Computed values

Within RPBE//rev-vdW-DF2, the reaction CH2C(O)CHC* + O* → CHC(O)CHC* + OH* on Mo(110) is found to have an activation barrier from the separately adsorbed reactants of 1.69 eV.
Within optB88-vdW//rev-vdW-DF2, the reaction RhCl(CO)<sub>2</sub>* + Al* → Rh(CO)<sub>2</sub>* + AlCl* on the Rh(111) surface (remark: the same calculation in rev-vdW-DF2 missed its lab check; the saddle is only one stage's, and another may be higher; DFT didn't follow the whole path) is found to have an activation barrier from the separately adsorbed reactants of 0.19 eV.
the elementary step cyclo[C(CH<sub>2</sub>CH<sub>3</sub>)(O)CHCHCHCH]* + O* -> cyclo[C(CH<sub>2</sub>CH<sub>3</sub>)(O)CCHCHCH]* + OH* on the Ru(10-15) surface was studied in RPBE//rev-vdW-DF2, where its activation barrier from the separately adsorbed reactants equals 1.90 eV.
Within rev-vdW-DF2, AlH3Cl* + IrCl2* → AlH2Cl* + IrHCl2* on Ir(111) (remark: this method missed its lab check; a bond is so stretched that an adsorbate may be little more than its pieces; the barrier may be far too high, as the path may not begin at the reactant's lowest pose; only an estimate, as no saddle converged) is found to have an activation barrier from the separately adsorbed reactants of 0.45 eV.